* Pu4NaBr10 in I4/m: r2SCAN+U field gradient Vzz (Na) -0.04 ×10²¹ V/m²